formula	symmetry	theory	result
CsAg2MoBr8 (cesium silver molybdenum bromide)	#2	r2SCAN+U+rVV10	site moments (Mo) 2.28 μB
MnNiRh2 intermetallic	#123	DFT (r2SCAN)	shear modulus 98.4 GPa; Young's modulus 255 GPa; Poisson ratio 0.30; density 10.3 g/cm³; hydrostatic bulk modulus 209 GPa; universal anisotropy index 1.1
CuIr2Te4 (copper iridium telluride)	#227	DFT (r2SCAN)	formation energy -0.29 eV/atom
Y6AgAl3 intermetallic	#11	DFT (r2SCAN)	states at the Fermi level per eV per atom of its element (Y 4d) 1.01; states at the Fermi level per eV per atom of its element (Ag 4d) 0.099; states at the Fermi level per eV per atom of its element (Al 3p) 0.38